Calculated properties

interstitial O near the interface of amorphous Al2O3 on bixbyite In2O3(001), 2.7 Å into the amorphous Al2O3 from interface 2, bonded to 1 Al + 1 In + 1 O at charge +2, bonded to 2 Al + 2 In at charge -2
functional: r2SCAN
remark: one site in one model; one charge is only metastable; includes a wider rearrangement of the stack; the defect moves or rebonds away from this site; not converged with the cell's size; its depth differs with its charge; the same calculation in HSE06 missed its lab check
0/-2 transition level above the VBM of bixbyite In2O3: 1.82 eV
-1/-2 transition level above the VBM of bixbyite In2O3: 2.00 eV